formula & symmetry & functional & result \\
\hline
TlLi$_{2}$NaCl$_{6}$ & R3, #146 & r2SCAN & ab-plane effective electron mass 1.3 mₑ; electron mass parallel to the c-axis 1.4 mₑ \\
SnSrSiO$_{5}$ & C2/c, #15 & r2SCAN & electron effective mass in a direction tilted 2 degrees from the c axis 0.41 mₑ; electron effective mass along b 0.45 mₑ; electron effective mass at 2° from the normal to the bc plane 0.48 mₑ \\
Sr$_{2}$TlSbO$_{6}$ & P2$_{1}$/c, #14 & r2SCAN & electron effective mass along b 0.42 mₑ; electron mass 4° off the ab-plane normal 0.50 mₑ; electron effective mass along a direction 4° from [100] 0.57 mₑ \\
cesium manganate & Pnma, #62 & r2SCAN+U & electron effective mass along a 4.4 mₑ; electron effective mass along b 5.7 mₑ; electron mass parallel to the c-axis 15 mₑ \\
TlCaNdCl6 & P-31c & r2SCAN+rVV10 & ab-plane effective electron mass 2.6 mₑ; electron mass parallel to the c-axis 2.4 mₑ \\
lanthanum tungsten nitride & Pmc2$_{1}$, #26 & r2SCAN & electron effective mass along a 0.24 mₑ; electron mass parallel to the c-axis 0.47 mₑ; electron effective mass along b 0.66 mₑ \\
K2LiBi & Cmcm & r2SCAN+rVV10 & electron effective mass along a 0.15 mₑ; electron mass parallel to the c-axis 0.15 mₑ; electron effective mass along b 0.16 mₑ \\
Ca$_{4}$P$_{2}$Te & I$\bar{4}$2d, #122 & r2SCAN+rVV10 & ab-plane effective electron mass 1.6 mₑ; electron mass parallel to the c-axis 1.5 mₑ \\